Simulation summary

## BCl3 on the bare tungsten (110) surface, coverage 0.88 × 10¹⁴ cm⁻², molecular state
rev-vdW-DF2 results
remark: at best metastable, as a reacted form is lower in r2SCAN+rVV10
shortest bond from adsorbate Cl to surface W: 2.55 angstrom